## monoclinic polonium diiodide (PoI₂) (C2/m, monoclinic)
r²SCAN+rVV10 results
volumetric mass density: 6.15 g/cm^3
energy relative to the most stable decomposition products: 72 meV atom⁻¹
cohesive energy of the solid: 1.91 eV per atom

## Nd2ZnGa (P4/mmm)
DFT (r2SCAN) results
formation enthalpy: -0.48 eV per atom

## RbLa(CO3)2 (Pmc21)
DFT-PBE results
formation enthalpy: -2.15 eV per atom

## Rb2MnTiBr6 (Pmma)
r²SCAN+U+rVV10 results
volumetric mass density: 4.08 g/cm^3
energy relative to the most stable decomposition products: -6 meV atom⁻¹